Calculated properties

CaZn₂TeO₆ in R3, S substitutional on O (S_O) (site 1 of 2), substituted fraction x = 1/24 by r2SCAN (remark: doubtful: the cell isn't fully relaxed) => substitutional energy 2.8 eV
CaMgAg₄ in F4̄3m, Au substitutional on Mg (Au_Mg), substituted fraction x = 1/4 by LDA (remark: doubtful: it includes the strain energy of another functional's geometry) => substitutional energy 0.0 eV
YAlN₂ in P4̄m2, Ge substitutional on Al (Ge_Al), substituted fraction x = 1/8 by HSE06 (remark: doubtful: it includes the strain energy of another functional's geometry) => substitutional energy 3.4 eV
MoPt₂Si₃ in Pmc2₁, Co substitutional on Pt (Co_Pt) (10-fold site), substituted fraction x = 1/8 by r2SCAN+rVV10 => substitutional energy 0.8 eV
Mg₃Nb₆O₁₁ in P3̄m1, Y substitutional on Mg (Y_Mg) (6-fold site), substituted fraction x = 1/6 by r2SCAN => substitutional energy -0.2 eV
InGa₄P₂Sb₃ in Cm, Si substitutional on Ga (Si_Ga) (next to 1 P and 3 Sb), substituted fraction x = 1/12 by MACE-MPA-0 (machine-learned potential) => substitutional energy 0.7 eV
MgHg3Se2Te2 in Cmm2, S substituting for Se, 1 in 8 by LDA (remark: doubtful: it includes the strain energy of another functional's geometry) => substitutional energy -0.1 eV
perovskite YGaO₃ in Pnma, Hf substitutional on Y (Hf_Y), substituted fraction x = 1/8 by MACE-MPA-0 (machine-learned potential) => substitutional energy 0.3 eV
Nb₄InC₂P in P6̄m2, As substitutional on P (As_P), substituted fraction x = 1/4 by rVV10 => substitutional energy 0.8 eV
In₂Ga₃AlAs₆ in Pmm2, Se substitutional on As (Se_As) (site 4 of 4), substituted fraction x = 1/12 by BEEF-vdW (remark: doubtful: it includes the strain energy of another functional's geometry) => substitutional energy -0.1 eV
purple plague (AuAl₂) in Fm3̄m, Si substitutional on Al (Si_Al), substituted fraction x = 1/16 by vdW-DF2 (remark: doubtful: it includes the strain energy of another functional's geometry) => substitutional energy 1.5 eV
BaSi₂ in R3̄m, La substitutional on Ba (La_Ba), substituted fraction x = 1/8 by PBEsol => substitutional energy -0.5 eV
KCuBi₂S₄ in P2₁, Ca substitutional on K (Ca_K), substituted fraction x = 1/4 by PET-MAD-S 1.6 (machine-learned potential) => substitutional energy -1.0 eV
NiCuZnAl in P4mm, Sn substitutional on Al (Sn_Al), substituted fraction x = 1/8 by HSE06 (remark: doubtful: it includes the strain energy of another functional's geometry) => substitutional energy 1.3 eV
PtPdTe2Se2 in Pc, P substituting for Te (next to 1 Pd, 2 Pt and 1 Se), 1 in 8 by PBEsol (remark: doubtful) => substitutional energy 0.1 eV
Sr₂CaAl₉ in R3̄m, Ba substitutional on Sr (Ba_Sr), substituted fraction x = 1/8 by WC (remark: doubtful: it includes the strain energy of another functional's geometry) => substitutional energy 0.2 eV
ScInAl₂N₄ in Pmm2, Cd substitutional on Al (Cd_Al) (site 1 of 2), substituted fraction x = 1/8 by MACE-MPA-0 (machine-learned potential) => substitutional energy 4.4 eV
HfZrMoRh in F4̄3m, Ag substitutional on Rh (Ag_Rh), substituted fraction x = 1/8 by MACE-MPA-0 (machine-learned potential) => substitutional energy 2.0 eV
SrRu₂Ge₂ in I4/mmm, As substitutional on Ge (As_Ge), substituted fraction x = 1/10 by r2SCAN => substitutional energy -0.6 eV
Cu2InMnSe4 in I-42m, Ga substituting for In, 1 in 4 by PBEsol => substitutional energy -0.2 eV
Ruddlesden-Popper Ba₂ZrO₄, Ca substitutional on Zr (Ca_Zr), substituted fraction x = 1/5 by HSE06 (remark: doubtful: it includes the strain energy of another functional's geometry) => substitutional energy 8.4 eV
Ca₃Au₄ in R3̄, Zn substitutional on Au (Zn_Au) (site 1 of 3), substituted fraction x = 1/16 by PBEsol => substitutional energy 1.0 eV
CaMg3 in P63/mmc, Sr substituting for Ca, 1 in 12 by optB88-vdW (remark: doubtful: it includes the strain energy of another functional's geometry) => substitutional energy 0.2 eV
ZrNi₂Si₂ in I4/mmm, Ge substitutional on Ni (Ge_Ni), substituted fraction x = 1/10 by MACE-MPA-0 (machine-learned potential) => substitutional energy 2.0 eV